Computed values

diamond cubic Si [Fd-3m], N on Si's site next to interstitial C, charge -1, C1 symmetry, local vibrational mode: the 3rd highest of 5 by r²SCAN => isotope shift of the harmonic wavenumber (¹⁵N in place of ¹⁴N at the defect's N) -2.0 cm-1, isotope shift of the harmonic wavenumber (¹³C in place of ¹²C at the defect's C) -19.4 cm-1
baddeleyite-type HfO2, Be substituting for Hf, charge -2, C1 symmetry, local vibrational mode: the highest of 2 by r²SCAN (remark: its lab check passed, but had no case like this) => isotope shift of the harmonic wavenumber (¹⁸O in place of ¹⁶O at an O 1.53 Å from the defect's Be) -9.3 cm-1